DFT results

## Si(111) capped by a monolayer of H, one on each topmost Si, etch step (*Si)GeHF2 → *SiF + GeHF(g) (GeHF leaving), 1.15 nm² cell
transition-state theory on RPBE//r2SCAN+rVV10 results
remark: r2SCAN+rVV10 missed its lab check on barriers
log10 of the rate coefficient for barrier crossing in s⁻¹ at 25 °C: -7.2
log10 of the rate coefficient for barrier crossing in s⁻¹ at 250 °C: 1.4
log10 of the rate coefficient for barrier crossing in s⁻¹ at 600 °C: 6.1

## Cu(100) with 1.0 F/nm² on the terrace, etch step *CuF + *F → CuF2(g) (the Cu is an adatom, and takes F from the terrace), 1.01 nm² cell
transition-state theory on r2SCAN+rVV10 results
remark: not checked against measurements; a higher saddle may lie on the way; the products lie above the transition state
log10 of the rate coefficient for barrier crossing in s⁻¹ at 25 °C: 8.8
log10 of the rate coefficient for barrier crossing in s⁻¹ at 250 °C: 10.6
log10 of the rate coefficient for barrier crossing in s⁻¹ at 600 °C: 11.5

## amorphous SiO2 with a surface OH concentration of 4.1 per nm², reaction O-H* + SiMe3(NC4H8) → O-SiMe2(NC4H8)* + CH4 (first ligand exchange), 1.45 nm² cell
transition-state theory on ωB97M-V//r2SCAN+rVV10 results
remark: r2SCAN+rVV10 missed its lab check on barriers; a barrierless path may exist; one patch of a glass that a learned potential made; the reference surface relaxed to a lower form
log10 k (s⁻¹) for barrier crossing from the adsorbed state, 100 °C: -8.8
log10 k (s⁻¹) for barrier crossing from the adsorbed state, 200 °C: -4.3
log10 k (s⁻¹) for barrier crossing from the adsorbed state, 300 °C: -1.4
log10 k (s⁻¹) for barrier crossing from the adsorbed state, 400 °C: 0.6

## hydroxylated α-Al2O3(0001), with 15.3 bridging OH per nm², reaction O-AlMe2* → O-Al(CH2)* + CH4 (hydrogen transfer between ligands; following O-H* + AlMe3 → O-AlMe2* + CH4; the grafted Al is bonded to one O and one OH of the surface), 1.37 nm² cell
transition-state theory on r2SCAN+rVV10 results
remark: not checked against measurements; a lower path may exist
log10 of the rate coefficient for crossing the barrier, in s⁻¹, at 100 °C: -24.5
log10 of the rate coefficient for crossing the barrier, in s⁻¹, at 200 °C: -16.6
log10 of the rate coefficient for crossing the barrier, in s⁻¹, at 300 °C: -11.4
log10 of the rate coefficient for crossing the barrier, in s⁻¹, at 400 °C: -7.8

## AlN(10-10), with one NH2 on each top Al and one H on each top N, reaction N-H* + N-AlMeCl* → (N)2AlCl* + CH4 (later ligand exchange; following N-H* + AlMe2Cl → N-AlMeCl* + CH4; the grafted Al is bonded to one N and one NH2 of the surface), 0.93 nm² cell
transition-state theory on RPBE//r2SCAN+rVV10 results
remark: r2SCAN+rVV10 missed its lab check on barriers; may be largely strain
log10 of the rate coefficient for crossing the barrier, in s⁻¹, at 100 °C: -6.0
log10 of the rate coefficient for crossing the barrier, in s⁻¹, at 200 °C: -2.0
log10 of the rate coefficient for crossing the barrier, in s⁻¹, at 300 °C: 0.6
log10 of the rate coefficient for crossing the barrier, in s⁻¹, at 400 °C: 2.4

## pristine monoclinic ZrO2(-111), ligand transfer O* + NbCl5 → O-NbCl4* + Cl*, which hands Cl to a top Zr atom (originally bonded to 6 O), 1.33 nm² cell
transition-state theory on HSE06-D3(BJ)//r2SCAN+rVV10 results
remark: not checked against measurements; a higher saddle may lie on the way
log10 k (k in s⁻¹) at 150 °C, starting from the adsorbed state: 8.4
log10 k (k in s⁻¹) at 250 °C, starting from the adsorbed state: 9.2
log10 k (k in s⁻¹) at 350 °C, starting from the adsorbed state: 9.7

## otherwise clean Si(001)-2×1, reaction SiH3* → SiH2* + H* (decomposition of an adsorbed fragment; the group's H moves to a surface Si atom that is three or more bonds from its site, and its Si atom bonds to a surface Si atom that is two bonds from its site) at the two atoms of one dimer (Ge-SiH3 and Ge-H), 2.36 nm² cell
transition-state theory on rev-vdW-DF2//r2SCAN+rVV10 results
remark: r2SCAN+rVV10 missed its lab check on barriers; a bare dimer is flat rather than buckled in some state; a lower path may exist; a spin crossing wasn't calculated
log10 of the rate coefficient for crossing the barrier, in s⁻¹, at 400 °C: 5.8
log10 of the rate coefficient for crossing the barrier, in s⁻¹, at 600 °C: 7.4
log10 of the rate coefficient for crossing the barrier, in s⁻¹, at 800 °C: 8.3
log10 of the rate coefficient for crossing the barrier, in s⁻¹, at 1000 °C: 9.0

## bare monoclinic HfO2(-111), ligand transfer O* + BF3 → O-BF2* + F*, which hands F to a top Hf atom (originally bonded to 6 O), 1.31 nm² cell
transition-state theory on r2SCAN+rVV10 results
remark: not checked against measurements; a higher saddle may lie on the way; the saddle covers only a later part of the step
log10 k (k in s⁻¹) at 150 °C, starting from the adsorbed state: 8.3
log10 k (k in s⁻¹) at 250 °C, starting from the adsorbed state: 9.3
log10 k (k in s⁻¹) at 350 °C, starting from the adsorbed state: 10.0

## β-ZrF4(100), ligand transfer F* + AlCl3 → Cl* + AlFCl2, which hands Cl to a top Zr atom (originally bonded to 6 F), 1.54 nm² cell
transition-state theory on r2SCAN+rVV10 results
remark: this method missed its lab check on barriers; a higher saddle may lie on the way; a lower path may exist; the products lie above the transition state
log10 k (k in s⁻¹) at 150 °C, starting from the adsorbed state: 12.0
log10 k (k in s⁻¹) at 250 °C, starting from the adsorbed state: 12.1
log10 k (k in s⁻¹) at 350 °C, starting from the adsorbed state: 12.2

## (0001) face of ruthenium with 0.25 monolayer of atomic oxygen in a (2×2) superstructure on threefold hcp sites, reaction Pt(MeCp)Me3 → Pt(MeCp)Me2* + Me* (dissociative adsorption), 1.01 nm² cell
transition-state theory on rev-vdW-DF2//r2SCAN+rVV10 results
remark: r2SCAN+rVV10 missed its lab check on barriers; a higher saddle may lie on the way
log10 k (s⁻¹) for barrier crossing from the adsorbed state, 100 °C: 5.5
log10 k (s⁻¹) for barrier crossing from the adsorbed state, 200 °C: 7.1
log10 k (s⁻¹) for barrier crossing from the adsorbed state, 300 °C: 8.1
log10 k (s⁻¹) for barrier crossing from the adsorbed state, 400 °C: 8.8

## NH2/NH-terminated β-Si3N4(0001) (6.0 NH2/nm², 6.0 NH/nm²), etch step (*N)2SnF2 + HCl(g) → (*N)SnClF2 + *NH (HCl breaking the Sn-N back bond; once the site has reacted with 1 HF; Sn in place of the reacting Si atom; the site also has a dative bond to *NH2), 1.50 nm² cell
transition-state theory on RPBE//r2SCAN+rVV10 results
remark: r2SCAN+rVV10 missed its lab check on barriers; a higher saddle may lie on the way; a lower adsorbed state, with the proton already passed, may exist; a proton is already shared or passed in the adsorbed state
log₁₀ of the surface reaction rate constant k (s⁻¹) from the adsorbed state at 25 °C: -45.3
log₁₀ of the surface reaction rate constant k (s⁻¹) from the adsorbed state at 250 °C: -20.4
log₁₀ of the surface reaction rate constant k (s⁻¹) from the adsorbed state at 600 °C: -7.2

## hydroxylated (0001) surface of wurtzite-type ZnO, bearing 5.6 bridging OH groups per square nanometre, reaction O-ZnEt* + O3 → O-Zn(OOOEt)* (oxidant's insertion; following O-H* + ZnEt2 → O-ZnEt* + C2H6; the grafted Zn is bonded to one O and one OH of the surface), 1.08 nm² cell
transition-state theory on r2SCAN+rVV10 results
remark: not checked against measurements; an electron probably moves on adsorption; its electronic state is in doubt; one determinant describes ozone poorly; the polar slab has an unscreened field; the surface has already gained unpaired spins
log10 k (s⁻¹) for barrier crossing from the adsorbed state, 100 °C: 8.2
log10 k (s⁻¹) for barrier crossing from the adsorbed state, 200 °C: 9.3
log10 k (s⁻¹) for barrier crossing from the adsorbed state, 300 °C: 10.1
log10 k (s⁻¹) for barrier crossing from the adsorbed state, 400 °C: 10.6